First-principles data

HSE06 run on ordered Hg0.5Zn0.5Se (Cm, No. 8), Pm atomic arrangement with 50% mixed pairs finished: ΔE relative to the R3m configuration = 0.000 meV/atom
HSE06 run on PtCu3RuTa (Cc, No. 9) (remark: doubtful: it includes the strain energy of another functional's geometry) finished: ΔE relative to the R3m configuration = -11.50 meV/atom